First-principles data

amorphous HfO2 with a surface fluorine density of 6.7 nm⁻², Cl atom (bonded to Zr, and to Hf of the surface; one of 2 alike) of intact adsorbed ZrCl4, coverage 0.84 per nm²
functional: r2SCAN ΔSCF on r2SCAN+rVV10 geometries
remark: its lab check passed, but had no case like this; one small patch, and a learned potential made the glass; the surface is metastable, as it has a lower form; a bond of the surface opens
BE(Cl 2p3/2) relative to E_vac of the surface prior to adsorption (single-line experimental calibration): 204.92 eV